Computed values

Mg3Y3RhCuZn (P3) | r²SCAN | lattice parameter a: 7.578 angstrom | c lattice constant: 3.908 angstrom
BaCuGa3 (I4mm), neutral H interstitial, 25-atom cell | r²SCAN | largest displacement of a host atom: 0.551 angstrom
rhombohedral AlBiO<sub>3</sub> (#161), Au<sub>Al</sub>, 1 in 8 | r²SCAN | calculated largest spacing between adjacent energy levels near the Fermi level: 1.294 eV | calculated occupied-unoccupied gap: 1.200 eV
Sn<sub>2</sub>ZrS<sub>2</sub>Se<sub>4</sub> (#12), 2D form, 2 layers | HSE06+D3 | energy of cleavage: 0.2 J/m^2
Ti<sub>3</sub>PN (#63), (110) facet, 6.0 Å film | HSE (remark: doubtful: it includes the strain energy of another functional's geometry) | surface energy per unit area: 2.4 J/m^2
TeSePtS6 (Cm) | HSE06+D3 (remark: doubtful: the cell and its end members may not have kept one structure) | energy of mixing ΔE<sub>mix</sub> (reference states: Te<sub>2</sub>PtS<sub>6</sub> and Se<sub>2</sub>PtS<sub>6</sub>, both in space group C2/m): 10.26 meV per atom
Al<sub>3</sub>Zn<sub>4</sub>CuLa<sub>2</sub> (#115), La<sub>Zn</sub><sup>0</sup> (site 3 of 3), 30-atom cell | HSE | near-Fermi-level density of states (DOS, window half-width ≈ 0.4 eV): 0.358 states/eV per atom
tetragonal AgCsCl<sub>2</sub>, (001) facet, 9.7 Å film | HSEsol | ionisation energy: 6.0 eV
AlAg (#11), (001) facet, 6.6 Å film | HSE (remark: doubtful) | work function φ: 4.2 eV
zirconium trisulfide (ZrS<sub>3</sub>) (#11), Y<sub>Zr</sub>, 1 in 8 | BEEF-vdW | total spin moment m<sub>s</sub> of the cell: 0.988 Bohr magnetons | highest spin moment of any atom: 0.072 Bohr magnetons
Cd<sub>2</sub>Ca (#194), (10-10) facet, 5.1 Å film | r²SCAN (remark: doubtful) | near-Fermi-level density of states (DOS, window half-width ≈ 0.2 eV): 0.701 states/eV per atom
HfTaNb2S8, nitrogen substituting for sulfur (N_S) (next to 2 Nb and 1 Ta) in a sheet, 1 of 24 replaced | rMS-RPBEl (remark: doubtful: it includes the strain energy of another functional's geometry) | substitutional energy: 0.6 eV
ScInZnSe3 (Cmcm), (110) surface, 7.5 Å film | HSE | calculated smallest valence-to-conduction band gap at the same k-point: 2.738 eV
Ti6CoCu (I4/mmm), (100) surface, 8.4 Å film | LDA | work function φ: 3.5 eV
AlInZr<sub>2</sub> (#119), (100) facet, 6.2 Å film | BLYP (remark: doubtful: it includes the strain energy of another functional's geometry) | surface energy per unit area: 1.1 J/m^2
In<sub>3</sub>RhCa<sub>3</sub>Ge<sub>2</sub>, (10-10)-oriented film, about 13 Å thick (on the ordered crystal's own axes), with Sr for the outermost Ca | r²SCAN | near-Fermi-level density of states (DOS, window half-width ≈ 0.2 eV): 0.578 states/eV per atom